Relaxed structures from a DFT study of Ga on Si's site near the interface of SiO2 on the polar faces of GaN

They can include metastable forms and reference structures, such as a clean host or a free molecule. Learned potentials proposed many of the starting structures, and made any amorphous part.

A periodic cell (Ga80H6N75O73Si32, charge -1), relaxed in HSE06:
266
Lattice="11.4786 0 0 -0.4415 11.4701 0 0.483 -0.349 25.1699" pbc="T T T"
N 2.31 8.868 0.435
N 8.464 7.227 0.5
N 4.598 11.131 0.606
N 9.385 4.203 0.694
N 6.252 4.897 0.739
N 3.23 5.75 0.71
N 0.124 6.498 0.712
N 5.416 8.028 0.686
N 1.893 0.476 0.848
N 1.014 3.485 0.846
N 10.714 9.58 0.822
N 7.724 10.37 0.844
N 10.316 1.208 0.903
N 7.201 1.942 0.896
N 4.113 2.737 0.961
Ga 4.078 9.365 1.22
Ga 8.018 5.453 1.259
Ga 1.886 7.079 1.263
Ga 10.259 7.753 1.253
Ga 7.203 8.564 1.324
Ga 1.033 10.104 1.317
Ga 6.762 0.13 1.388
Ga 3.722 0.899 1.354
Ga 8.98 2.451 1.435
Ga 2.768 4.012 1.432
Ga 11.128 4.757 1.359
Ga 5.002 6.219 1.369
Ga 0.567 1.719 1.498
Ga 5.882 3.202 1.521
Ga 9.459 10.906 1.49
N 8.061 5.508 3.245
N 1.901 7.057 3.24
N 10.253 7.785 3.236
N 4.094 9.328 3.214
N 6.754 0.131 3.34
N 3.681 0.901 3.327
N 11.149 4.735 3.311
N 4.988 6.267 3.306
N 7.192 8.546 3.271
N 1.024 10.079 3.273
N 0.585 1.688 3.413
N 8.954 2.449 3.381
N 5.87 3.202 3.43
N 2.769 3.989 3.36
N 9.42 10.855 3.408
Ga 3.217 5.78 3.946
Ga 0.122 6.532 3.902
Ga 8.509 7.271 3.934
Ga 5.416 8.059 3.922
Ga 2.35 8.825 3.928
Ga 10.744 9.55 3.944
Ga 1.914 0.386 3.964
Ga 10.29 1.179 4.021
Ga 7.192 1.91 4.006
Ga 4.085 2.69 4
Ga 1.002 3.484 3.993
Ga 9.377 4.252 3.958
Ga 6.318 5.007 3.975
Ga 7.638 10.324 3.968
Ga 4.546 11.089 3.959
N 1.898 0.382 5.909
N 7.174 1.916 5.934
N 4.078 2.696 5.942
N 0.999 3.465 5.916
N 9.373 4.249 5.901
N 6.307 5.004 5.915
N 3.229 5.764 5.886
N 0.129 6.523 5.867
N 8.507 7.28 5.889
N 5.428 8.052 5.888
N 2.352 8.829 5.882
N 10.749 9.557 5.889
N 7.637 10.323 5.913
N 4.549 11.091 5.914
N 10.287 1.164 5.957
Ga 8.94 2.454 6.53
Ga 11.15 4.731 6.529
Ga 1.907 7.04 6.503
Ga 10.273 7.791 6.535
Ga 9.415 10.818 6.543
Ga 6.76 0.127 6.567
Ga 3.655 0.894 6.554
Ga 0.596 1.673 6.562
Ga 5.86 3.218 6.553
Ga 2.75 3.994 6.557
Ga 8.055 5.511 6.587
Ga 4.985 6.271 6.567
Ga 7.191 8.55 6.57
Ga 4.113 9.313 6.57
Ga 1.016 10.081 6.572
N 8.92 2.45 8.444
N 1.929 7.04 8.425
N 6.773 0.126 8.513
N 3.651 0.895 8.495
N 0.609 1.66 8.504
N 5.847 3.223 8.491
N 2.717 4.001 8.491
N 11.145 4.705 8.464
N 8.033 5.504 8.54
N 4.989 6.261 8.521
N 10.265 7.788 8.48
N 7.2 8.552 8.527
N 4.126 9.311 8.533
N 1.016 10.085 8.535
N 9.434 10.799 8.48
Ga 10.267 1.166 9.008
Ga 0.16 6.509 9
Ga 7.168 1.937 9.129
Ga 4.054 2.723 9.06
Ga 9.373 4.212 9.124
Ga 2.332 8.793 9.142
Ga 4.556 11.127 9.125
Ga 1.91 0.39 9.223
Ga 0.973 3.442 9.196
Ga 6.269 4.976 9.238
Ga 3.215 5.764 9.173
Ga 8.513 7.275 9.195
Ga 5.458 8.018 9.192
Ga 10.747 9.537 9.209
Ga 7.683 10.335 9.186
N 10.221 1.182 10.862
N 3.993 2.755 10.941
N 0.226 6.504 10.862
N 9.356 4.205 11.046
N 7.116 1.941 11.057
N 3.227 5.756 11.091
N 2.369 8.8 11.083
N 7.756 10.352 11.13
N 4.552 11.141 11.1
N 1.949 0.397 11.24
N 0.896 3.406 11.204
N 6.223 4.947 11.243
N 8.509 7.258 11.164
N 5.471 8.037 11.185
N 10.789 9.466 11.225
Ga 4.128 9.335 11.462
Ga 11.103 4.821 11.602
Ga 6.825 0.157 11.732
Ga 3.752 1.034 11.7
Ga 0.417 1.53 11.739
Ga 8.927 2.406 11.679
Ga 5.731 3.106 11.721
Ga 10.35 7.583 11.654
Ga 9.564 10.923 11.709
Ga 2.709 3.985 11.781
Ga 8.029 5.435 11.771
Ga 1.896 6.998 11.773
Ga 4.918 6.261 11.942
Ga 7.253 8.598 11.871
Ga 1.074 10.051 11.918
O 11.137 0.301 13.069
O 10.636 6.019 13.053
O 4.899 2.074 13.207
H 2.724 3.94 13.312
H 1.691 6.924 13.289
O 8.867 2.059 13.412
O 6.181 11.244 13.451
O 8.197 5.313 13.56
O 1.489 9.733 13.646
O 7.185 8.796 13.668
O 4.816 6.378 13.767
Si 9.617 5.563 14.252
Ga 9.846 0.888 14.369
Si 7.03 10.246 14.398
O 8.504 10.814 14.724
Si 4.963 2.44 14.811
O 6.062 3.646 14.913
O 3.222 8.108 14.897
Si 2.391 9.493 14.936
O 10.14 4.257 15.01
O 3.499 10.684 14.982
Si 3.978 6.697 15.106
O 3.512 2.939 15.327
O 2.865 5.524 15.326
O 9.632 6.83 15.269
O 5.423 1.204 15.733
O 10.716 1.712 15.7
O 0.993 3.651 15.747
O 6.041 10.195 15.711
Si 2.526 4.071 15.941
Si 10.924 3.253 16.017
O 7.39 5.838 16.045
Si 4.722 11.088 15.97
Si 6.795 4.315 16.191
O 1.532 9.516 16.292
Si 8.538 6.942 16.437
O 4.824 6.805 16.529
O 7.914 3.302 16.746
O 8.192 8.512 16.666
O 10.511 9.876 16.845
O 5.651 4.469 17.335
Si 9.02 9.673 17.449
O 2.716 4.144 17.525
Si 0.496 9.586 17.495
O 4.234 10.836 17.495
O 10.36 3.495 17.552
O 8.117 11 17.666
Si 5.298 5.968 17.854
O 9.13 6.466 17.868
Si 8.839 3.247 18.082
O 0.522 8.171 18.309
O 0.933 10.789 18.511
O 6.619 6.479 18.69
O 8.605 1.845 18.842
Si 2.794 4.896 18.925
O 4.096 5.866 18.929
Si 4.903 -0.157 19.017
Si 8.035 0.344 18.978
O 9.377 9.225 18.981
O 6.445 0.29 19.145
O 8.325 4.386 19.131
Si 8.142 5.995 19.062
O 1.496 5.818 19.213
O 4.029 1.184 19.291
Si 1.006 7.311 19.591
Si 1.215 -0.122 20.027
O 2.941 3.683 19.968
O 4.048 10.071 20.007
O 1.663 1.421 20.24
O 2.273 8.076 20.238
Si 3.142 2.119 20.276
Si 9.451 10.124 20.326
O 8.175 11.104 20.324
O 8.613 6.656 20.451
O 10.719 11.116 20.454
O 11.252 7.139 20.653
Si 2.884 9.403 20.929
O 1.703 10.501 21.038
Si 9.787 7.389 21.284
O 9.511 8.977 21.451
O 3.944 2.195 21.677
O 5.368 0.059 22.341
O 3.251 8.956 22.458
Si 4.83 1.488 22.804
O 9.666 6.784 22.811
O 5.736 8.975 23.415
O 4.944 4.518 23.486
O 11.065 4.617 23.538
O 1.15 7.653 23.509
O 6.03 2.264 23.575
O 9.803 2.25 23.61
O 8.372 4.424 23.63
O 2.345 5.053 23.559
O 1.13 1.192 23.738
O 6.984 6.584 23.652
O 7.795 -0.231 23.817
O 4.279 6.936 23.805
Si 2.309 8.712 23.775
O 8.322 8.657 23.821
Ga 5.61 10.714 23.784
O 9.915 10.667 23.836
Ga 0.781 5.908 23.923
Si 8.537 7.074 23.931
O 1.652 10.206 23.876
O 3.706 1.032 23.951
Si 9.801 3.786 24.041
Ga 6.612 4.022 23.96
Ga 10.863 0.907 24.1
Si 3.791 5.403 24.085
Si 5.745 7.574 24.089
Si 8.45 10.184 24.249
Si 2.32 0.282 24.261
H 7.655 1.556 25.042
H 1.507 3.077 24.995
H 11.144 9.353 24.978
H 4.681 2.403 25.118

A periodic cell (Ga80H6N75O73Si32, charge -1), relaxed in HSE06:
266
Lattice="11.4786 0 0 -0.4415 11.4701 0 0.483 -0.349 25.1699" pbc="T T T"
N 2.304 8.866 0.437
N 8.461 7.225 0.503
N 4.595 11.128 0.602
N 9.38 4.202 0.696
N 6.248 4.897 0.738
N 3.224 5.75 0.712
N 0.118 6.497 0.714
N 5.413 8.027 0.687
N 1.891 0.476 0.848
N 1.01 3.487 0.845
N 10.711 9.58 0.823
N 7.721 10.365 0.839
N 10.313 1.206 0.902
N 7.196 1.941 0.892
N 4.109 2.738 0.959
Ga 4.074 9.363 1.218
Ga 3.721 0.899 1.349
Ga 8.013 5.452 1.259
Ga 1.88 7.078 1.263
Ga 10.255 7.752 1.253
Ga 7.199 8.561 1.323
Ga 1.029 10.105 1.317
Ga 6.759 0.129 1.38
Ga 8.975 2.45 1.431
Ga 2.764 4.012 1.433
Ga 11.122 4.757 1.36
Ga 4.997 6.218 1.369
Ga 0.564 1.721 1.493
Ga 5.878 3.202 1.518
Ga 9.455 10.905 1.486
N 8.057 5.514 3.247
N 1.895 7.06 3.241
N 10.249 7.79 3.238
N 4.089 9.331 3.214
N 6.75 0.135 3.333
N 3.68 0.906 3.322
N 11.145 4.74 3.312
N 4.982 6.271 3.306
N 7.187 8.549 3.271
N 1.021 10.083 3.275
N 0.583 1.694 3.408
N 8.949 2.455 3.377
N 5.867 3.207 3.426
N 2.765 3.994 3.362
N 9.416 10.859 3.406
Ga 3.212 5.787 3.949
Ga 0.118 6.538 3.903
Ga 8.505 7.277 3.935
Ga 5.411 8.063 3.921
Ga 2.347 8.826 3.928
Ga 10.74 9.554 3.943
Ga 1.913 0.393 3.954
Ga 10.286 1.186 4.011
Ga 7.187 1.915 4.001
Ga 4.083 2.696 3.997
Ga 0.998 3.491 3.992
Ga 9.374 4.258 3.957
Ga 6.313 5.012 3.974
Ga 7.632 10.329 3.961
Ga 4.543 11.093 3.955
N 1.899 0.394 5.898
N 10.283 1.177 5.946
N 7.17 1.925 5.929
N 4.078 2.707 5.939
N 0.996 3.476 5.915
N 9.372 4.261 5.9
N 6.302 5.014 5.914
N 3.222 5.777 5.891
N 0.124 6.535 5.87
N 8.505 7.291 5.895
N 5.422 8.059 5.888
N 2.349 8.831 5.883
N 10.745 9.566 5.891
N 7.629 10.333 5.907
N 4.545 11.098 5.911
Ga 3.654 0.905 6.549
Ga 0.594 1.681 6.55
Ga 8.936 2.465 6.522
Ga 11.149 4.745 6.533
Ga 1.897 7.046 6.518
Ga 10.271 7.799 6.541
Ga 9.406 10.835 6.524
Ga 6.755 0.139 6.565
Ga 5.859 3.228 6.553
Ga 2.749 4.004 6.553
Ga 8.05 5.519 6.583
Ga 4.98 6.279 6.571
Ga 7.183 8.562 6.565
Ga 4.108 9.322 6.569
Ga 1.02 10.095 6.556
N 8.915 2.468 8.435
N 1.908 7.048 8.448
N 6.768 0.142 8.512
N 3.655 0.912 8.49
N 0.609 1.667 8.488
N 5.851 3.239 8.492
N 2.721 4.014 8.484
N 11.147 4.724 8.469
N 8.029 5.516 8.536
N 4.984 6.271 8.527
N 10.263 7.808 8.5
N 7.186 8.57 8.524
N 4.117 9.323 8.534
N 1.026 10.107 8.514
N 9.418 10.829 8.459
Ga 10.264 1.191 8.995
Ga 0.149 6.513 9.045
Ga 7.17 1.952 9.134
Ga 4.058 2.739 9.058
Ga 9.374 4.224 9.123
Ga 2.323 8.806 9.146
Ga 10.75 9.597 9.148
Ga 4.553 11.14 9.126
Ga 1.917 0.409 9.215
Ga 0.978 3.447 9.182
Ga 6.269 4.99 9.248
Ga 3.208 5.773 9.182
Ga 8.488 7.287 9.171
Ga 5.444 8.03 9.194
Ga 7.675 10.353 9.18
N 10.222 1.214 10.848
N 4.007 2.776 10.937
N 0.161 6.522 10.943
N 9.359 4.214 11.029
N 7.121 1.956 11.066
N 3.204 5.773 11.099
N 2.351 8.813 11.085
N 7.751 10.369 11.126
N 4.55 11.153 11.099
N 1.965 0.416 11.233
N 0.917 3.398 11.158
N 8.498 7.286 11.161
N 5.455 8.048 11.187
N 10.797 9.561 11.154
N 6.238 4.971 11.259
Ga 10.314 7.746 11.444
Ga 4.112 9.349 11.463
Ga 6.819 0.173 11.736
Ga 3.763 1.058 11.707
Ga 0.427 1.544 11.717
Ga 8.932 2.427 11.686
Ga 5.737 3.126 11.726
Ga 11.112 4.767 11.656
Ga 9.549 10.971 11.693
Ga 2.702 3.99 11.776
Ga 8.062 5.444 11.787
Ga 1.874 7.014 11.812
Ga 4.905 6.267 11.949
Ga 7.229 8.621 11.872
Ga 1.08 10.087 11.921
O 11.159 0.294 13.044
O 4.891 2.067 13.203
H 2.713 3.926 13.303
O 10.986 5.465 13.319
H 1.711 6.961 13.325
O 8.929 2.05 13.414
O 8.348 5.28 13.542
O 6.183 11.261 13.456
O 1.474 9.707 13.643
O 7.151 8.798 13.663
O 4.799 6.334 13.774
Si 9.749 5.351 14.327
Ga 9.886 0.862 14.38
Si 7.026 10.249 14.396
O 8.513 10.796 14.697
Si 4.944 2.421 14.815
O 6.082 3.588 14.934
O 3.22 8.075 14.905
Si 2.384 9.458 14.929
O 3.499 10.642 14.957
Si 3.962 6.655 15.116
O 3.481 2.927 15.297
O 9.942 4.089 15.292
O 2.83 5.498 15.338
O 9.734 6.696 15.272
O 5.375 1.178 15.739
O 6.045 10.197 15.715
O 10.777 1.587 15.753
O 0.943 3.626 15.82
Si 2.49 4.04 15.946
O 7.443 5.74 16.045
Si 4.702 11.058 15.965
Si 10.906 3.124 16.148
Si 6.822 4.234 16.226
O 1.531 9.486 16.289
Si 8.617 6.83 16.419
O 4.827 6.753 16.529
O 8.255 8.407 16.638
O 7.878 3.186 16.842
O 10.514 9.835 16.858
O 5.655 4.421 17.341
O 2.749 4.09 17.52
Si 0.502 9.552 17.498
Si 9.027 9.585 17.453
O 4.194 10.789 17.481
O 10.363 3.286 17.701
O 8.105 10.901 17.687
Si 5.309 5.92 17.854
O 9.161 6.365 17.878
Si 8.812 3.134 18.172
O 0.536 8.142 18.321
O 0.943 10.759 18.506
O 6.637 6.424 18.684
O 8.545 1.741 18.936
Si 2.804 4.85 18.916
O 4.107 5.819 18.934
Si 4.863 -0.215 19.007
Si 8.002 0.229 19.005
O 9.382 9.133 18.984
O 6.413 0.177 19.148
Si 8.153 5.926 19.068
O 8.317 4.316 19.185
O 1.499 5.771 19.177
O 4.017 1.143 19.285
Si 1.008 7.253 19.587
Si 1.193 -0.168 20.024
O 2.92 3.639 19.964
O 3.993 10.025 20.001
O 1.663 1.364 20.264
Si 3.135 2.078 20.275
O 2.271 7.998 20.264
Si 9.449 10.047 20.32
O 8.133 10.971 20.344
O 10.683 11.087 20.412
O 8.616 6.606 20.455
O 11.258 7.054 20.649
Si 2.848 9.348 20.935
O 1.642 10.418 21.04
Si 9.799 7.327 21.283
O 9.559 8.918 21.456
O 3.949 2.173 21.667
O 5.36 0.044 22.341
O 3.239 8.934 22.466
Si 4.832 1.477 22.8
O 9.667 6.748 22.821
O 5.738 8.965 23.412
O 4.933 4.501 23.494
O 11.069 4.598 23.544
O 1.13 7.655 23.521
O 9.793 2.241 23.616
O 6.034 2.255 23.567
O 8.368 4.415 23.633
O 2.339 5.057 23.559
O 1.128 1.192 23.741
O 6.984 6.577 23.655
O 7.793 -0.239 23.814
O 4.283 6.926 23.806
O 8.331 8.649 23.811
Si 2.295 8.708 23.782
Ga 5.609 10.704 23.78
O 9.915 10.662 23.834
Ga 0.772 5.904 23.923
Si 8.538 7.065 23.931
O 1.651 10.207 23.878
O 3.705 1.033 23.951
Si 9.797 3.778 24.043
Ga 6.608 4.013 23.956
Ga 10.861 0.902 24.099
Si 3.787 5.398 24.087
Si 5.745 7.567 24.089
Si 8.45 10.176 24.242
Si 2.319 0.283 24.262
H 7.651 1.557 25.038
H 1.502 3.083 24.994
H 11.141 9.35 24.978
H 4.671 2.406 25.115

A periodic cell (Ga80H6N75O73Si32, charge +1), relaxed in HSE06:
266
Lattice="11.4786 0 0 -0.4415 11.4701 0 0.483 -0.349 25.1699" pbc="T T T"
N 8.452 7.209 0.522
N 2.3 8.85 0.453
N 4.587 11.116 0.621
N 9.376 4.186 0.715
N 3.219 5.734 0.728
N 0.114 6.482 0.73
N 5.405 8.013 0.704
N 6.242 4.88 0.76
N 10.704 9.564 0.841
N 1.883 0.46 0.861
N 10.306 1.191 0.924
N 7.19 1.927 0.917
N 1.003 3.468 0.864
N 7.713 10.354 0.865
N 4.104 2.72 0.98
Ga 4.068 9.35 1.226
Ga 8.007 5.435 1.269
Ga 1.876 7.063 1.27
Ga 10.249 7.736 1.26
Ga 7.191 8.548 1.335
Ga 1.024 10.088 1.323
Ga 6.751 0.114 1.396
Ga 3.712 0.882 1.36
Ga 8.97 2.435 1.446
Ga 2.757 3.995 1.441
Ga 11.118 4.74 1.369
Ga 4.992 6.203 1.378
Ga 0.558 1.702 1.508
Ga 5.872 3.186 1.535
Ga 9.449 10.89 1.501
N 4.083 9.313 3.23
N 3.67 0.885 3.344
N 11.138 4.719 3.33
N 8.052 5.491 3.264
N 4.978 6.252 3.323
N 1.89 7.041 3.257
N 10.243 7.77 3.254
N 7.182 8.531 3.291
N 1.015 10.065 3.29
N 6.744 0.116 3.36
N 0.576 1.672 3.432
N 8.943 2.434 3.403
N 2.757 3.972 3.378
N 9.41 10.841 3.429
N 5.859 3.186 3.452
Ga 3.206 5.765 3.947
Ga 0.112 6.517 3.904
Ga 8.499 7.254 3.937
Ga 5.404 8.045 3.923
Ga 2.341 8.809 3.93
Ga 10.735 9.534 3.945
Ga 1.905 0.371 3.968
Ga 10.281 1.166 4.024
Ga 7.182 1.895 4.014
Ga 4.072 2.673 4.003
Ga 0.991 3.47 4
Ga 9.367 4.237 3.965
Ga 6.309 4.993 3.978
Ga 7.628 10.31 3.971
Ga 4.535 11.073 3.96
N 1.891 0.369 5.929
N 0.987 3.451 5.937
N 9.362 4.234 5.923
N 6.299 4.991 5.931
N 3.216 5.749 5.897
N 0.118 6.507 5.885
N 8.497 7.262 5.907
N 5.415 8.04 5.904
N 2.343 8.813 5.898
N 10.74 9.542 5.904
N 7.629 10.312 5.936
N 4.538 11.076 5.932
N 10.279 1.153 5.979
N 7.165 1.903 5.959
N 4.065 2.679 5.961
Ga 8.933 2.442 6.531
Ga 5.844 3.208 6.543
Ga 11.138 4.718 6.532
Ga 1.896 7.024 6.501
Ga 10.263 7.774 6.53
Ga 9.412 10.807 6.534
Ga 6.745 0.113 6.559
Ga 3.649 0.878 6.557
Ga 0.589 1.66 6.561
Ga 2.74 3.982 6.553
Ga 8.046 5.495 6.59
Ga 4.972 6.256 6.556
Ga 7.18 8.532 6.558
Ga 4.1 9.3 6.568
Ga 1.009 10.065 6.564
N 1.916 7.026 8.435
N 6.755 0.117 8.537
N 3.653 0.873 8.525
N 0.602 1.646 8.526
N 8.912 2.437 8.472
N 5.827 3.215 8.498
N 2.707 3.989 8.5
N 11.126 4.69 8.488
N 4.975 6.246 8.52
N 10.254 7.773 8.491
N 7.189 8.538 8.532
N 1.01 10.07 8.543
N 9.436 10.796 8.496
N 8.026 5.487 8.57
N 4.114 9.303 8.56
Ga 10.267 1.158 8.999
Ga 0.15 6.495 8.999
Ga 7.143 1.939 9.084
Ga 4.037 2.71 9.057
Ga 9.363 4.2 9.135
Ga 2.318 8.774 9.139
Ga 7.678 10.321 9.133
Ga 4.547 11.103 9.136
Ga 1.906 0.369 9.21
Ga 0.968 3.437 9.184
Ga 6.249 4.969 9.226
Ga 3.202 5.754 9.167
Ga 8.504 7.266 9.183
Ga 5.442 7.997 9.169
Ga 10.747 9.517 9.186
N 10.22 1.187 10.895
N 3.974 2.734 10.948
N 0.204 6.484 10.87
N 7.087 1.944 11.053
N 9.328 4.156 11.115
N 3.212 5.753 11.092
N 2.353 8.787 11.092
N 7.752 10.363 11.099
N 1.949 0.378 11.244
N 0.887 3.402 11.209
N 6.2 4.935 11.243
N 8.491 7.261 11.181
N 5.46 8.01 11.165
N 10.786 9.454 11.225
N 4.574 11.11 11.22
Ga 4.11 9.281 11.476
Ga 6.832 0.144 11.626
Ga 8.87 2.348 11.571
Ga 11.097 4.809 11.619
Ga 9.575 10.897 11.649
Ga 3.732 1.027 11.727
Ga 0.458 1.544 11.704
Ga 5.687 3.118 11.716
Ga 10.34 7.572 11.65
Ga 2.698 3.99 11.776
Ga 7.99 5.439 11.769
Ga 1.877 6.982 11.781
Ga 7.215 8.606 11.784
Ga 4.898 6.247 11.945
Ga 1.077 10.033 11.921
O 11.166 0.273 13.054
O 10.599 6.003 13.056
O 4.89 2.05 13.225
H 2.721 3.959 13.303
H 1.661 6.934 13.298
O 8.588 1.307 13.424
O 7.432 0.427 13.489
O 6.886 9.178 13.499
O 8.13 5.362 13.56
O 1.458 9.774 13.668
O 4.825 6.396 13.769
Si 9.572 5.524 14.235
Ga 10.136 0.559 14.533
Si 7.189 10.396 14.471
Si 4.869 2.533 14.807
O 10.014 4.085 14.823
O 3.283 8.187 14.838
O 6.01 3.699 14.876
Si 2.39 9.528 14.938
O 8.709 10.572 14.902
O 3.475 10.756 14.971
Si 3.986 6.753 15.102
O 3.412 3.046 15.262
O 2.826 5.628 15.33
O 9.667 6.707 15.335
O 6.044 10.524 15.567
O 10.794 1.708 15.669
O 0.904 3.799 15.674
O 5.286 1.335 15.793
Si 2.448 4.177 15.922
Si 10.88 3.281 15.952
Si 4.639 11.219 15.995
O 7.382 5.826 16.058
Si 6.736 4.327 16.189
O 1.556 9.509 16.305
O 4.83 6.856 16.522
Si 8.553 6.886 16.486
O 7.826 3.269 16.718
O 8.218 8.47 16.651
O 10.537 9.865 16.857
O 5.579 4.491 17.306
O 10.273 3.522 17.451
O 2.62 4.177 17.501
Si 0.523 9.561 17.523
Si 9.044 9.63 17.462
O 4.25 10.821 17.496
O 8.117 10.949 17.647
Si 5.261 5.992 17.854
O 9.118 6.436 17.922
Si 8.775 3.23 18.045
O 0.53 8.14 18.31
O 0.956 10.769 18.525
O 6.592 6.464 18.693
O 8.613 1.809 18.775
Si 2.758 4.89 18.926
O 4.043 5.886 18.899
Si 4.909 -0.187 19.044
Si 8.043 0.311 18.964
O 9.388 9.191 18.987
O 6.455 0.257 19.128
O 8.263 4.348 19.109
Si 8.103 5.964 19.099
O 4.034 1.15 19.301
O 1.46 5.792 19.258
Si 0.986 7.293 19.621
O 2.964 3.656 19.924
Si 1.23 -0.139 20.046
O 4.057 10.026 20.003
O 1.664 1.41 20.235
Si 3.148 2.1 20.282
O 2.253 8.064 20.254
Si 9.458 10.095 20.338
O 8.194 11.092 20.306
O 8.581 6.607 20.487
O 10.736 11.069 20.462
O 11.216 7.136 20.659
Si 2.889 9.379 20.948
O 1.733 10.502 21.052
Si 9.758 7.362 21.31
O 9.467 8.949 21.46
O 3.943 2.188 21.68
O 5.352 0.047 22.347
O 3.251 8.929 22.471
Si 4.821 1.478 22.816
O 9.653 6.764 22.834
O 5.723 8.959 23.432
O 4.935 4.5 23.504
O 1.144 7.634 23.522
O 6.024 2.247 23.589
O 9.785 2.231 23.633
O 11.055 4.598 23.557
O 2.335 5.032 23.576
O 8.364 4.416 23.655
O 6.969 6.565 23.67
O 7.784 -0.248 23.835
O 1.117 1.171 23.753
O 4.265 6.92 23.825
O 8.31 8.636 23.845
Si 2.306 8.69 23.788
Ga 5.599 10.701 23.789
Ga 0.773 5.889 23.936
O 1.656 10.187 23.887
O 9.904 10.647 23.855
O 3.694 1.026 23.961
Ga 6.603 4.005 23.973
Si 8.521 7.051 23.953
Ga 10.85 0.889 24.115
Si 9.792 3.769 24.059
Si 3.78 5.385 24.099
Si 5.732 7.558 24.103
Si 2.312 0.267 24.271
Si 8.438 10.165 24.265
H 1.496 3.062 25.012
H 11.131 9.338 24.996
H 7.645 1.543 25.063
H 4.672 2.387 25.136
